First-principles data

Q: What does HSE06 give for Ba5Bi2OS (P4/mmm) (remark: without LO-TO splitting)?
A: The highest-frequency Γ mode without LO–TO splitting is 256 1/cm.

Q: What does MACE-MPA-0 (machine-learned potential) give for Ag4CuAu3P4 (I-42m) (remark: without LO-TO splitting)?
A: The highest-frequency Γ mode without LO–TO splitting is 272 1/cm.

Q: What does r2SCAN give for AlNbO4 (I41md) (+0.75% shear strain between [001] and [100]) (remark: without LO-TO splitting)?
A: The highest-frequency Γ mode without LO–TO splitting is 866 1/cm.

Q: What does MACE-MPA-0 (machine-learned potential) give for YCo2Ge2 (I4/mmm) ((001)-plane biaxial strain: -3%) (remark: without LO-TO splitting)?
A: The highest-frequency Γ mode without LO–TO splitting is 277 1/cm.

Q: What does HSE06 give for BaAgO4 (P-1) (remark: without LO-TO splitting)?
A: The highest-frequency Γ mode without LO–TO splitting is 1278 1/cm.

Q: What does PBEsol give for RbNaCdF6 (P312) (remark: without LO-TO splitting)?
A: The highest-frequency Γ mode without LO–TO splitting is 446 1/cm.

Task: estimate the HSE06 result for W2RuNi (Pmm2) (+1% uniaxial strain parallel to [001]) (remark: without LO-TO splitting).
Answer: highest-frequency Γ mode without LO–TO splitting 234 1/cm

Task: estimate the PBEsol result for PdZn3N (Pm-3m) (remark: without LO-TO splitting).
Answer: highest-frequency Γ mode without LO–TO splitting 484 1/cm

Task: estimate the PET-MAD-S 1.6 (machine-learned potential) result for Pt3Pb (Pm-3m) (same cell size and shape as Pt3Al) (remark: without LO-TO splitting).
Answer: highest-frequency Γ mode without LO–TO splitting 224 1/cm

Task: estimate the HSE06+D3(BJ) result for ZnAsSe2S (P-1) (same cell size and shape as ZnPSe2S) (remark: without LO-TO splitting).
Answer: highest-frequency Γ mode without LO–TO splitting 442 1/cm

Task: estimate the HSE06 result for MgScCu2 (Fm-3m) ((111)-plane biaxial strain: -1%) (remark: without LO-TO splitting).
Answer: highest-frequency Γ mode without LO–TO splitting 276 1/cm

Task: estimate the LDA result for MnSn2 (P4/mmm) (remark: not the ground state; without LO-TO splitting).
Answer: highest-frequency Γ mode without LO–TO splitting 211 1/cm